DFT results

We ran DFT-r2SCAN on LuScAs2O8 [I-4m2] (+1.5% shear strain between [001] and [100]) and found that its static dielectric constant is 11.6.
When Co4Si [I4/m, no. 87] (uniaxially strained by -1.5% along [001], zero transverse strain) is calculated with PBEsol+DMFT, the computed band gap is 0.00 eV.
When Y2GaAl [Fm-3m] is calculated with DFT-PBEsol (remark: without LO-TO splitting), the highest zone-center phonon is 253 cm⁻¹.
When AuMgRbTe2 [Cmme, no. 67] is calculated with DFT-PBEsol, the lowest optical phonon at the zone centre (negative if imaginary) is -26.85 cm⁻¹, the mean electronic relative permittivity is 6.106 and the long-wavelength refractive index (mean over directions) is 2.471.
When In2B3P2Sb3 [Imm2] (on the lattice of In2B3As2Sb3) is calculated with DFT (LDA), the density of states within about 0.2 eV of the Fermi level is 0.209 states/eV per atom.
We ran optB88-vdW on Sb2SSe2 [C2/m, no. 12] and found that its volume is 26.7 Å³ per atom.
We ran PET-OMat-S (machine-learned potential) on IrRhSn4 [P4/mmm] and found that its elastic constant C44 is 21.12 GPa, its Poisson's ratio (Hill average) is 0.398, its longitudinal speed of sound in a polycrystal is 3.715 km/s, its transverse speed of sound in a polycrystal is 1.529 km/s and its elastic Debye temperature is 183.6 K.
When Ga2Al2Cr [Fmmm, no. 69] is calculated with DFT-HSE06 (remark: doubtful: the cell and its end members may not have kept one structure), the energy of mixing from CrGa4 and CrAl4 in the Im-3m structure is -9.512 meV/atom.
When MgPt2Al [P4/mmm] is calculated with mBEEF, the volume is 14.6 Å³ per atom.
When MgCaSe2 [P4/mmm, no. 123] is calculated with PET-OMAD-S+D3(BJ) (machine-learned potential), the elastic constant C44 is 29.22 GPa, the Poisson's ratio (Hill average) is 0.238, the longitudinal speed of sound in a polycrystal is 5.245 km/s, the transverse speed of sound in a polycrystal is 3.076 km/s and the elastic Debye temperature is 362.5 K.
When SnInNb6 [Pm-3, no. 200] (ε_[001] = +1%, uniaxial) is calculated with OFR2, the density of states within about 0.2 eV of the Fermi level is 1.491 states/eV per atom.
We ran DFT-HSE06 on Cd5OSe4 [I-4m2] and found that its volume is 25.7 Å³ per atom.
We ran rSCAN on ZnPdRhCd [F-43m, no. 216] and found that its density of states within about 0.2 eV of the Fermi level is 0.216 states/eV per atom and its mean Fermi velocity is 8.267 10⁵ m/s.
When RbGaBr6 [P1] is calculated with DFT-PBEsol, the elastic Debye temperature is 81.69 K.
We ran DFT-PBEsol on CoSi2 [I4/mcm, no. 140] (remark: without LO-TO splitting) and found that its highest zone-center phonon is 435 cm⁻¹.
When B4As3P [P-43m, no. 215] is calculated with DFT-r2SCAN, the computed band gap is 1.36 eV.
When LaSBr [Pmmn, no. 59] (in the DySBr lattice) is calculated with rVV10, the computed band gap is 2.24 eV.
We ran MS2 on PtBaSb2 [P2/m, no. 10] (in the BaPtAs2 lattice) and found that its density of states within about 0.2 eV of the Fermi level is 0.178 states/eV per atom and its mean Fermi velocity is 6.847 10⁵ m/s.
When CaGe2O5 [P-1, no. 2] (ε_biax = +2% in the (100) plane, all other strains zero) is calculated with PET-OMat-S (machine-learned potential), the lowest optical phonon at the zone centre (negative if imaginary) is 83.49 cm⁻¹.
We ran r2SCAN+D3(BJ) on PbBrI [R-3m] (+2% biaxial strain in the (0001) plane, other dimensions held) and found that its computed smallest direct gap is 2.580 eV.
When Cu2SrO2 [I4_1/amd, no. 141] (ε_[110] = +0.8%, uniaxial) is calculated with DFT (LDA), the computed smallest direct gap is 1.651 eV. When unstrained Cu2SrO2 (tetragonal, I41/amd) is measured, the optical gap is 3.3 eV (direct, approximate).
We ran MACE-MPA-0 (machine-learned potential) on Zr3C2N [P-3m1, no. 164] and found that its volume is 12.8 Å³ per atom.
When In3AgLa2 [P3m1, no. 156] (under 1.5 GPa) is calculated with DFT (LDA), the volume is 25.1 Å³ per atom.
We ran WC on AgLiPd2Hf2 [Amm2, no. 38] and found that its volume is 16.9 Å³ per atom.